At the r2SCAN+SOC level, the (110) surface plane of intermetallic Pt3Sn4 (C2/m) (film 8.0 angstroms in thickness) (remark: doubtful: it includes the strain energy of another functional's geometry) shows an E_surf of 1.1 J/m2.
According to EAM (force field), the (101) surface plane of intermetallic Pt4Ag (I4/m) (film 9.9 angstroms in thickness) has an E_surf of 2.5 J/m2.
According to PET-MAD-S 1.6 (machine-learned potential), the (001) surface plane of K2Ag2GeS4 (Fddd) (film 10.4 angstroms in thickness) has an E_surf of 0.2 J/m2.
According to DFT (PBEsol), the (001) surface plane of intermetallic Zr2Pd2Au (Cmcm) (film 7.3 angstroms in thickness) has an E_surf of 1.6 J/m2.
According to PET-OMat-S (machine-learned potential), the (10-10) surface plane of intermetallic MgPd3Au3 (P63/m) (film 12.8 angstroms in thickness) has an E_surf of 1.1 J/m2.
At the DFT (PBEsol) level, the (110) surface plane of WSnS3Te (Imm2) (film 10.5 angstroms in thickness) shows an E_surf of 0.3 J/m2.
At the HISS level, the (100) surface plane of intermetallic Au5Ag2 (C2/c) (film 12.8 angstroms in thickness) (remark: doubtful: it includes the strain energy of another functional's geometry) shows an E_surf of 1.1 J/m2.
At the MACE-MPA-0 (machine-learned potential) level, the (101) surface plane of intermetallic VMo (P4/nmm) (film 10.9 angstroms in thickness) shows an E_surf of 3.0 J/m2.